{"formula": "surface reaction CHNC(CH3)NC(ads) + O(ads) → CNC(CH3)NC(ads) + OH(ads) on Ru(10-15)", "xc": "harmonic transition-state theory on RPBE//rev-vdW-DF2", "common logarithm of the rate constant of the forward reaction in s⁻¹ per site, at 200 °C and unit coverages": 0.9, "common logarithm of the rate constant of the forward reaction in s⁻¹ per site, at 300 °C and unit coverages": 3.2, "common logarithm of the rate constant of the forward reaction in s⁻¹ per site, at 400 °C and unit coverages": 4.9, "log10 of the reverse rate coefficient in s⁻¹ per surface site at 300 °C, for unit coverages of the reacting species": 0.3}
{"formula": "decomposition of surface-bound SiHCl2 to surface-bound SiCl2 and hydrogen adatom on W(110)", "xc": "harmonic transition-state theory on optB88-vdW//rev-vdW-DF2", "remark": "the same calculation in rev-vdW-DF2 missed its lab check on barriers; further bonds break past the saddle", "log10 of the forward rate constant in s⁻¹ at 200 °C": 12.5, "log10 of the forward rate constant in s⁻¹ at 300 °C": 12.7, "log10 of the forward rate constant in s⁻¹ at 400 °C": 12.8, "log10 of the reverse rate coefficient in s⁻¹ per surface site at 300 °C, for unit coverages of the reacting species": 11.4}
{"formula": "SiBrI3(ads) → SiBrI2(ads) + I(ads) on Si-terminated TaSi2(10-12)", "xc": "harmonic transition-state theory on r2SCAN+rVV10//rev-vdW-DF2", "remark": "the same calculation in rev-vdW-DF2 missed its lab check on barriers", "log10 of the forward rate constant in s⁻¹ at 200 °C": 10.0, "log10 of the forward rate constant in s⁻¹ at 300 °C": 10.5, "log10 of the forward rate constant in s⁻¹ at 400 °C": 10.8, "log10 of the reactive sticking coefficient at 300 °C": -1.1}
{"formula": "bond-breaking step CH3CH2OH* → CH3CH2O* + H* on fluorine-precovered molybdenum (110), 10.7 F nm⁻²", "case": "1.12 nm² cell", "xc": "harmonic transition-state theory on r2SCAN+rVV10//rev-vdW-DF2", "remark": "the same calculation in rev-vdW-DF2 missed its lab check on clean surfaces' barriers; the layer has a lower arrangement that the search missed; the barrier may be too high, as the path starts above the reactants' lowest state", "log10 of the forward rate constant in s⁻¹ at 200 °C": 7.1, "log10 of the forward rate constant in s⁻¹ at 300 °C": 8.2, "log10 of the forward rate constant in s⁻¹ at 400 °C": 9.0, "log10 of the reverse rate coefficient in s⁻¹ per surface site at 300 °C, for unit coverages of the reacting species": -3.3}
{"formula": "the reaction TaI5* + Al* → TaI4* + AlI* on Al-terminated Al3Ta(110)", "xc": "harmonic transition-state theory on rev-vdW-DF2", "remark": "this method missed its lab check on barriers; close to its periodic image, so may depend on the cell's size", "common logarithm of the rate constant of the forward reaction in s⁻¹ per site, at 200 °C and unit coverages": 12.4, "common logarithm of the rate constant of the forward reaction in s⁻¹ per site, at 300 °C and unit coverages": 12.4, "common logarithm of the rate constant of the forward reaction in s⁻¹ per site, at 400 °C and unit coverages": 12.3}
{"formula": "formation of SiI* and Me-amd* from SiIN(C(CH3)(NCH3))(CH3)* on the Ni-terminated (100) facet of δ-Ni2Si (indexed with b < a < c)", "case": "Me-amd: N,N'-dimethylacetamidinate", "xc": "harmonic transition-state theory on RPBE//rev-vdW-DF2", "remark": "an adsorbate has partly split", "log10 of the forward rate constant in s⁻¹ at 200 °C": 6.8, "log10 of the forward rate constant in s⁻¹ at 300 °C": 7.8, "log10 of the forward rate constant in s⁻¹ at 400 °C": 8.5}
{"formula": "surface reaction CH2C(O)CCO(ads) + O(ads) → CHC(O)CCO(ads) + OH(ads) on Ir(211)", "xc": "harmonic transition-state theory on rev-vdW-DF2", "remark": "this method missed its lab check on barriers", "common logarithm of the rate constant of the forward reaction in s⁻¹ per site, at 200 °C and unit coverages": -4.5, "common logarithm of the rate constant of the forward reaction in s⁻¹ per site, at 300 °C and unit coverages": -1.5, "common logarithm of the rate constant of the forward reaction in s⁻¹ per site, at 400 °C and unit coverages": 0.6, "log10 of the reverse rate coefficient in s⁻¹ per surface site at 300 °C, for unit coverages of the reacting species": -0.9}
{"formula": "the reaction CH* → C* + H* on Rh(111) precovered with 4.0 C per nm²", "case": "1.01 nm² cell", "xc": "harmonic transition-state theory on RPBE//rev-vdW-DF2", "log10 of the forward rate constant in s⁻¹ at 200 °C": -0.2, "log10 of the forward rate constant in s⁻¹ at 300 °C": 2.2, "log10 of the forward rate constant in s⁻¹ at 400 °C": 3.9, "log10 of the reverse rate coefficient in s⁻¹ per surface site at 300 °C, for unit coverages of the reacting species": 8.4}
{"formula": "reaction Ru(OH)* → Ru* + OH* on Ru/Si-terminated CsCl-type RuSi(110)", "xc": "harmonic transition-state theory on rev-vdW-DF2", "remark": "this method missed its lab check on barriers; the surface itself rearranges", "log10 of the forward rate constant in s⁻¹ at 200 °C": 3.8, "log10 of the forward rate constant in s⁻¹ at 300 °C": 5.3, "log10 of the forward rate constant in s⁻¹ at 400 °C": 6.3, "log10 of the reverse rate coefficient in s⁻¹ per surface site at 300 °C, for unit coverages of the reacting species": 8.7}
{"formula": "decomposition of surface-bound CH2CHCCH to surface-bound CH2CHCC and hydrogen adatom on Cu(111)", "xc": "harmonic transition-state theory on optB88-vdW//rev-vdW-DF2", "remark": "the same calculation in rev-vdW-DF2 missed its lab check on barriers", "log10 of the forward rate constant in s⁻¹ at 200 °C": 0.2, "log10 of the forward rate constant in s⁻¹ at 300 °C": 2.7, "log10 of the forward rate constant in s⁻¹ at 400 °C": 4.5, "log10 of the reverse rate coefficient in s⁻¹ per surface site at 300 °C, for unit coverages of the reacting species": 4.3, "log10 of the reactive sticking coefficient at 300 °C": -3.6}
{"formula": "H abstraction from adsorbed cyclo[CH(SiH)CHCHCHCH] giving adsorbed cyclo[CH(Si)CHCHCHCH] and adsorbed H on Si-terminated C54-TiSi2(111)", "xc": "harmonic transition-state theory on rev-vdW-DF2", "remark": "this method missed its lab check on barriers", "log10 of the forward rate constant in s⁻¹ at 200 °C": 8.4, "log10 of the forward rate constant in s⁻¹ at 300 °C": 9.2, "log10 of the forward rate constant in s⁻¹ at 400 °C": 9.8, "log10 of the reverse rate coefficient in s⁻¹ per surface site at 300 °C, for unit coverages of the reacting species": 10.9}
{"formula": "TaNCl2* + H* → TaNCl* + HCl* on the N-terminated ε-TaN(10-11) surface", "xc": "harmonic transition-state theory on rev-vdW-DF2", "remark": "this method missed its lab check on barriers; only an estimate, as no saddle converged; a reactant or product has no intact minimum", "common logarithm of the rate constant of the forward reaction in s⁻¹ per site, at 200 °C and unit coverages": -29.8, "common logarithm of the rate constant of the forward reaction in s⁻¹ per site, at 300 °C and unit coverages": -22.3, "common logarithm of the rate constant of the forward reaction in s⁻¹ per site, at 400 °C and unit coverages": -17.1}
{"formula": "decomposition of surface-bound AlHCl to surface-bound AlCl and hydrogen adatom on Ni(111)", "xc": "harmonic transition-state theory on r2SCAN+rVV10//rev-vdW-DF2", "remark": "the same calculation in rev-vdW-DF2 missed its lab check on barriers; the saddle is mainly another motion than the bond's breaking", "log10 of the forward rate constant in s⁻¹ at 200 °C": 10.2, "log10 of the forward rate constant in s⁻¹ at 300 °C": 10.7, "log10 of the forward rate constant in s⁻¹ at 400 °C": 11.0, "log10 of the reverse rate coefficient in s⁻¹ per surface site at 300 °C, for unit coverages of the reacting species": 3.7}
{"formula": "reaction (EtCp)* → cyclo[C(CHCH3)CHCHCHCH]* + H* on Al/Ni-terminated NiAl(110)", "xc": "harmonic transition-state theory on optB88-vdW//rev-vdW-DF2", "remark": "the same calculation in rev-vdW-DF2 missed its lab check on barriers", "log10 of the forward rate constant in s⁻¹ at 200 °C": 5.5, "log10 of the forward rate constant in s⁻¹ at 300 °C": 6.8, "log10 of the forward rate constant in s⁻¹ at 400 °C": 7.7, "log10 of the reverse rate coefficient in s⁻¹ per surface site at 300 °C, for unit coverages of the reacting species": 7.7}
{"formula": "reaction Al(CH3CH(CH2)CH3)(hfac)* → Al(hfac)* + CH3CH(CH2)CH3* on Al-terminated θ-CuAl2(001)", "case": "hfac: hexafluoroacetylacetonate", "xc": "harmonic transition-state theory on rev-vdW-DF2", "remark": "this method missed its lab check on barriers", "log10 of the forward rate constant in s⁻¹ at 200 °C": 0.4, "log10 of the forward rate constant in s⁻¹ at 300 °C": 2.6, "log10 of the forward rate constant in s⁻¹ at 400 °C": 4.2, "log10 of the reverse rate coefficient in s⁻¹ per surface site at 300 °C, for unit coverages of the reacting species": 10.0}
{"formula": "the reaction CH3CH(CH3)CH3* → CH3CH(CH2)CH3* + H* on Al/Rh-terminated RhAl(110)", "xc": "harmonic transition-state theory on r2SCAN+rVV10//rev-vdW-DF2", "remark": "the same calculation in rev-vdW-DF2 missed its lab check on barriers", "log10 of the forward rate constant in s⁻¹ at 200 °C": 3.9, "log10 of the forward rate constant in s⁻¹ at 300 °C": 5.5, "log10 of the forward rate constant in s⁻¹ at 400 °C": 6.5, "log10 of the reverse rate coefficient in s⁻¹ per surface site at 300 °C, for unit coverages of the reacting species": 8.0, "log10 of the reactive sticking coefficient at 300 °C": -5.2}
{"formula": "the reaction Co(C2H5)Cl* → CoCl* + C2H5* on Al/Co-terminated CoAl(110)", "xc": "harmonic transition-state theory on rev-vdW-DF2", "remark": "this method missed its lab check on barriers; the program warned about an electronic state", "log10 of the forward rate constant in s⁻¹ at 200 °C": 10.3, "log10 of the forward rate constant in s⁻¹ at 300 °C": 10.6, "log10 of the forward rate constant in s⁻¹ at 400 °C": 10.9, "log10 of the reverse rate coefficient in s⁻¹ per surface site at 300 °C, for unit coverages of the reacting species": 8.1}
{"formula": "the reaction Al(Me-amd)(CH3)* → Al(Me-amd)* + CH3* on Al-terminated RuAl(100)", "case": "Me-amd: N,N'-dimethylacetamidinate", "xc": "harmonic transition-state theory on RPBE//rev-vdW-DF2", "log10 of the forward rate constant in s⁻¹ at 200 °C": 1.4, "log10 of the forward rate constant in s⁻¹ at 300 °C": 3.5, "log10 of the forward rate constant in s⁻¹ at 400 °C": 5.0, "log10 of the reverse rate coefficient in s⁻¹ per surface site at 300 °C, for unit coverages of the reacting species": 6.5}
{"formula": "cyclo[C(CH2CH3)(SiH)CHCHCHCH]* + * → cyclo[C(CH2CH3)(Si)CHCHCHCH]* + H* on NiSi(111) (Ni/Si-terminated)", "xc": "harmonic transition-state theory on rev-vdW-DF2", "remark": "this method missed its lab check on barriers; the surface itself rearranges", "log10 of the forward rate constant in s⁻¹ at 200 °C": 7.3, "log10 of the forward rate constant in s⁻¹ at 300 °C": 8.4, "log10 of the forward rate constant in s⁻¹ at 400 °C": 9.1}
{"formula": "HCl* dissociation into Cl* and H* on N-precovered, Si-terminated tetragonal MoSi2(112) (9.7 N/nm²)", "case": "1.24 nm² cell", "xc": "harmonic transition-state theory on r2SCAN+rVV10//rev-vdW-DF2", "remark": "the same calculation in rev-vdW-DF2 missed its lab check on clean surfaces' barriers; the surface itself rearranges; an adsorbed state may be short-lived; only a state on top of the layer, and a chemisorbed one may have been missed; the layer has a lower arrangement that the search missed; the barrier may be too high, as the path starts above the reactants' lowest state; may include a further rebuilding of the surface", "log10 of the forward rate constant in s⁻¹ at 200 °C": 7.4, "log10 of the forward rate constant in s⁻¹ at 300 °C": 8.4, "log10 of the forward rate constant in s⁻¹ at 400 °C": 9.1}
{"formula": "the reaction SiH3Cl* → SiH2Cl* + H* on Si-terminated CoSi2(111) precovered with 16.1 Si per nm²", "case": "1.12 nm² cell", "xc": "harmonic transition-state theory on rev-vdW-DF2", "remark": "this method missed its lab check on clean surfaces' barriers; DFT didn't follow the whole path", "log10 of the forward rate constant in s⁻¹ at 200 °C": 6.3, "log10 of the forward rate constant in s⁻¹ at 300 °C": 7.2, "log10 of the forward rate constant in s⁻¹ at 400 °C": 7.9, "log10 of the reverse rate coefficient in s⁻¹ per surface site at 300 °C, for unit coverages of the reacting species": 0.8, "log10 of the reactive sticking coefficient at 300 °C": -5.4}
{"formula": "elementary step cyclo[CCHCH2CHCHCHCHCH]* → cyclo[CCCH2CHCHCHCHCH]* + H* over Si-terminated IrSi(011) (lattice parameters b < a < c)", "xc": "harmonic transition-state theory on rev-vdW-DF2", "remark": "this method missed its lab check on barriers", "log10 of the forward rate constant in s⁻¹ at 200 °C": 4.9, "log10 of the forward rate constant in s⁻¹ at 300 °C": 6.6, "log10 of the forward rate constant in s⁻¹ at 400 °C": 7.9, "log10 of the reverse rate coefficient in s⁻¹ per surface site at 300 °C, for unit coverages of the reacting species": 5.6}
{"formula": "reaction AlH(CH3)2I* + ScI2* → Al(CH3)2I* + ScHI2* on the Al/Sc-terminated Al3Sc(111) surface", "xc": "harmonic transition-state theory on rev-vdW-DF2", "remark": "this method missed its lab check on barriers; the barrier may be too low, as DFT didn't follow the whole path; a lower minimum lies just before the saddle", "common logarithm of the rate constant of the forward reaction in s⁻¹ per site, at 200 °C and unit coverages": 13.0, "common logarithm of the rate constant of the forward reaction in s⁻¹ per site, at 300 °C and unit coverages": 13.1, "common logarithm of the rate constant of the forward reaction in s⁻¹ per site, at 400 °C and unit coverages": 13.1}
{"formula": "the reaction MoONCl* + H* → MoON* + HCl* on Mo/N-terminated β-Mo2N(001)", "xc": "harmonic transition-state theory on rev-vdW-DF2", "remark": "this method missed its lab check on barriers; only an estimate, as no saddle converged", "common logarithm of the rate constant of the forward reaction in s⁻¹ per site, at 200 °C and unit coverages": -13.9, "common logarithm of the rate constant of the forward reaction in s⁻¹ per site, at 300 °C and unit coverages": -9.2, "common logarithm of the rate constant of the forward reaction in s⁻¹ per site, at 400 °C and unit coverages": -5.8, "log10 of the reverse rate coefficient in s⁻¹ per surface site at 300 °C, for unit coverages of the reacting species": 10.6}
{"formula": "CH3NCH* dissociation to CH3N* + CH* on Al3Ti(110)-Al", "xc": "harmonic transition-state theory on RPBE//rev-vdW-DF2", "log10 of the forward rate constant in s⁻¹ at 200 °C": 7.0, "log10 of the forward rate constant in s⁻¹ at 300 °C": 8.1, "log10 of the forward rate constant in s⁻¹ at 400 °C": 8.9, "log10 of the reverse rate coefficient in s⁻¹ per surface site at 300 °C, for unit coverages of the reacting species": -0.3}
{"formula": "decomposition of surface-bound AlCl2 to surface-bound AlCl and chlorine adatom on Co(0001)", "xc": "harmonic transition-state theory on optB88-vdW//rev-vdW-DF2", "remark": "the same calculation in rev-vdW-DF2 missed its lab check on barriers", "log10 of the forward rate constant in s⁻¹ at 200 °C": 11.7, "log10 of the forward rate constant in s⁻¹ at 300 °C": 11.8, "log10 of the forward rate constant in s⁻¹ at 400 °C": 11.9, "log10 of the reverse rate coefficient in s⁻¹ per surface site at 300 °C, for unit coverages of the reacting species": 10.1}
{"formula": "AlH2F* ⟶ AlHF* + H* at the Al-terminated (110) facet of γ-phase TiAl", "xc": "harmonic transition-state theory on optB88-vdW//rev-vdW-DF2", "remark": "the same calculation in rev-vdW-DF2 missed its lab check on barriers; a bond is so stretched that an adsorbate may be little more than its pieces", "log10 of the forward rate constant in s⁻¹ at 200 °C": 11.9, "log10 of the forward rate constant in s⁻¹ at 300 °C": 12.2, "log10 of the forward rate constant in s⁻¹ at 400 °C": 12.4}